compound  symmetry  functional  result
Ca3Zn2Ga3  Cmcm, No. 63  DFT (r2SCAN)  absorption of a small sphere in water (400 to 700 nm) 20 μm²/μm³; absorption of a small sphere in water (700 to 1350 nm) 5.9 μm²/μm³
Ag3CuSe2  Ibam, No. 72  DFT (r2SCAN)  hole mass (along c) 0.74 m_e; hole mass (along b) 0.85 m_e; hole mass (along a) 2.5 m_e